| crystal | symmetry | system | method | remark | result |
|---|---|---|---|---|---|
| Sr8SnPbO12 | R-3 | - | mBJ | - | median energy of the optical transitions 9.565 eV |
| Ba2Si3O8 | P21 | -1.5% biaxial strain in the (001) plane | DFT-PBEsol | doubtful: the cell isn't fully relaxed | mean electron mass 0.45 electron masses |
| tetragonal CdHgOTe | P-4 | biaxially strained by -1.5% in the (001) plane | MACE-MPA-0+D3(BJ) (machine-learned potential) | - | energy relative to the unstrained cell 0.447 meV/atom; mean in-plane stress, positive in tension -0.209 GPa |
| hexagonal PtCu6Ga | P-6m2 | - | DFT-PBEsol | - | volume 12 Å³ per atom |
| Sc9Al3O2 | P-3m1 | - | WC | - | density of states within about 0.4 eV of the Fermi level 0.841 states/eV per atom |
| monoclinic H8Ni3P2O12 | P2_1/c | - | DFT-PBEsol | - | elastic Debye temperature 591.4 K |
| CdNi3O4 | Pm-3n | - | CHGNet 0.3.0 (machine-learned potential) | - | shear modulus (Hill average) 40.68 GPa; Young's modulus (Hill average) 107.1 GPa; elastic constant C11 187.6 GPa; elastic constant C12 51.92 GPa; elastic constant C44 28.50 GPa; Poisson's ratio (Hill average) 0.316 |
| Mg2SSe | P3m1 | - | DFT-PBEsol | - | volume 24 Å³ per atom |